KNiCoCl6 (#149)
functional: r2SCAN+U+rVV10
me*: 15.00 m0

Ag2SnGeS4 (Ama2)
functional: r2SCAN + spin-orbit coupling
valence-band spin-splitting energy: 6 meV
conduction band spin-splitting energy: 24 meV

Zr3Ti4As4 (Immm)
functional: DFT-r2SCAN
avg. Bader charge (Zr): 1.24 e
avg. Bader charge (Ti): 0.97 e
avg. Bader charge (As): -1.90 e

Mg2CoF6 (R3)
functional: r2SCAN+U shifted to the HSE06 gap
E_onset (direct absorption, α = 1/μm): 6.38 eV
calculated excess of the optical onset over the energy gap: 1.11 eV
E_onset (direct absorption, α = 10/μm): 8.81 eV
direct absorption coefficient at 589 nm: 0.00 per μm
maximum theoretical PV efficiency for a 0.5-micrometer-thick absorber (direct absorption only): 0.0 %

La2Ni3Ge5 (Ibam)
functional: DFT-r2SCAN
calculated band gap Eg: 0.00 eV

CaAgScTe3 (#11)
functional: r2SCAN+rVV10
scandium electric field gradient (Vzz): 0.77 ×10²¹ V/m²
EFG asymmetry parameter η at the Sc site: 0.98
Sc quadrupolar coupling magnitude: 4.09 MHz
maximum scandium nuclear quadrupole resonance (NQR) frequency: 0.785 MHz

SrPd3Ga4 (#123)
functional: DFT-r2SCAN
mean atoms-in-molecules (AIM) basin volume for Sr: 18.8 Å³
mean atoms-in-molecules (AIM) basin volume for Pd: 22.9 Å³
mean atoms-in-molecules (AIM) basin volume for Ga: 16.4 Å³

NbVSi (#62)
functional: DFT-r2SCAN
avg. Bader charge (Nb): 0.85 e
avg. Bader charge (V): 0.65 e
avg. Bader charge (Si): -1.49 e

Ba3YTe4 (Cmmm)
functional: r2SCAN+rVV10
mean atoms-in-molecules (AIM) basin volume for Ba: 29.2 Å³
mean atoms-in-molecules (AIM) basin volume for Y: 18.5 Å³
mean atoms-in-molecules (AIM) basin volume for Te: 50.7 Å³

Nb3VMn2 (P4/mmm)
functional: DFT-r2SCAN
Mn quadrupolar coupling magnitude: 8.31 MHz
maximum manganese nuclear quadrupole resonance (NQR) frequency: 2.49 MHz

SrCo2(HAsO4)(AsO4)(OH)·H2O (P21/c)
functional: r2SCAN+U
me*: 0.49 m0

Gd3InO6 (#36)
functional: DFT-r2SCAN
In 5p electron count per atom (filled states): 0.7
band center ε_5p − E_VBM of occupied In states: -2.69 eV
O 2p electron count per atom (filled states): 4.9
band center ε_2p − E_VBM of occupied O states: -1.68 eV